First-principles data

* Si diffusion along the coincidence interface of Ir(111) with Si-terminated 3C-SiC(111), commensurate 4:3 interface supercell, rotated 30°, SiC strained 1.9%/1.9%: DFT-r2SCAN (remark: this method missed its lab check; an idealized interface) segregation energy from the Ir lattice interior, most stable bulk site as reference (negative = stable segregation) -0.68 eV
* silver-containing Σ = 3 (112)[1-10] symmetrical tilt boundary in face-centred cubic Ir, boundary loaded with 1.38 solute atoms per nm²: DFT-r2SCAN (remark: this method missed its lab check) ΔE_seg of the lowest-energy segregation site vs. the most stable bulk Ir site (negative = favourable) -0.45 eV
* C hopping along the Ir/TiN coincidence interface (Ir(111) ∥ TiN(111), Ti-terminated), commensurate 16:13 interface supercell, rotated 13.9°, TiN strained 0.8%/0.8%: DFT-r2SCAN (remark: this method missed its lab check; an idealized interface; metastable, as the host can rebuild around the defect) segregation energy from the Ir lattice interior, most stable bulk site as reference (negative = stable segregation) -2.23 eV
* diffusion of In along the Ir(111)–α-quartz SiO2(0001) coincidence boundary, SiO2 being O-terminated, commensurate 13:4 interface supercell, rotated 13.9°, SiO2 strained -0.4%/-0.4%: RPBE (remark: the same calculation in r2SCAN missed its lab check; an idealized interface; metastable, as the host can rebuild around the defect) segregation energy from the Ir lattice interior, most stable bulk site as reference (negative = stable segregation) -1.83 eV